Calculated properties

Zr2AlC MAX phase (10-11) by PBEsol => surface energy γ 2.01 J/m2
Zr4CuP (P4/mcc), compare: mixture by PBEsol against the same mixture relaxed again => PBEsol energy relative to the mixture of competing phases 61 meV/atom
Zn2SnSiP4 (I-4), (114) surface by r²SCAN => surface energy γ 0.99 J/m2
CdAlSbTe (R3m) by r2SCAN with spin-orbit coupling => r2SCAN+SOC band gap 1.29 eV
Na15Ba12MoAs16 (Cm) by HSE06 => calculated electronic band gap 0.00 eV
Cs2Gd6N2Te7 (C2/m) by r2SCAN+rVV10 => bulk modulus K 35 GPa
Ag2HgSnSe3S (Cm) by HSE06 with spin-orbit coupling where it matters, averaged at 300 K, over all directions => average hole effective mass (HSE06) 0.75 m0
MnCoGa (P3m1), (11-20) surface, slab: large by RPBE => O adsorption energy (RPBE) -0.541 eV
AsS (Pbcn), Co interstitial (Co_i) by r2SCAN+rVV10, against HSE06's band edges => donor depth below Ec 0.85 eV, acceptor level above the VBM 1.07 eV, distance of the deepest charge transition level from the closer band edge 0.36 eV
MgCd2Se3 (101) (Cc) by r2SCAN+rVV10 => surface energy γ 0.53 J/m2
ordered W0.625Mo0.375 (P4/mmm) by r2SCAN+rVV10 => net spin moment 0.00 μB per atom
EuH (100) (Fm-3m) by r²SCAN => surface energy γ 0.53 J/m2